NdNaO₂ (space group I4₁/amd); a search for hops corrected in HSE06 (with a learned potential, which alone relaxed some or all structures); migration barrier for interstitial Cu along the easiest path, by HSE06 0.533 eV
Al₂Zn₃SeS₅ (space group R3); G₀W₀@r2SCAN; theoretical excess of the least direct gap over the band gap by G0W0, before the exciton 0.03 eV
GaCu₃Li₂ (space group R-3m); PBEsol; volume 13.7 Å³ per atom
K2Mg2O3 (space group P21/c); G₀W₀@r2SCAN, before the exciton; theoretical band gap by G0W0, before the exciton 5.81 eV
In₃CuCa (space group Pnma); r2SCAN; volume 23.0 Å³ per atom
SnSbTe₃ (space group P2₁/m), V_Te⁰; r2SCAN+rVV10; change of the net moment by a vacancy 0.00 μB
Ge₅Si₁₁ (space group P1); HSE06, on the structure from r2SCAN; electronic permittivity in HSE06 12.00
Nb₄TiC₄ (space group C2/m), (31-2) face; the study of adsorption in HSE06+D4 (starting from r2SCAN's structures); adsorption energy of H by HSE06+D4 -1.047 eV
InAg₃F₇ (space group Cm); r2SCAN+rVV10; density 6.17 g/cm³; energy above competing phases 45 meV/atom; cohesive energy 3.47 eV/atom
Ag₃Zr₂ (space group P4/nmm); r2SCAN+rVV10; magnetic moment 0.00 μB per atom
Ti₃Zr₂Si₄ (space group P2₁/c); r2SCAN; magnetic moment 0.00 μB per atom
Nb2ReOs (space group Fm-3m); r2SCAN; density 14.50 g/cm³; energy above competing phases 19 meV/atom; cohesive energy 7.42 eV/atom; states at Fermi level 0.73 per eV per atom